Within HSE06 ΔSCF on r²SCAN+rVV10 geometries, a surface Hf atom (bonded to 4 O, and to F of the adsorbate; 0.8 Å below the adsorbate-free surface's top heavy atom) beside reacted HF (split into F (on Hf) and H (on O)) on HfO2(001) (monoclinic, clean surface) (coverage = 0.95/nm2) (remark: its lab check passed, but had no case like this; the surface is metastable, as it has a lower form; its calibration, in a metal, may not carry over; other products may be lower; less sure for a transition metal in a compound) is found to have a Hf 4f7/2 core-level binding energy (CLBE, from the surface's pre-adsorption vacuum level, aligned to one measured peak) of 22.11 eV.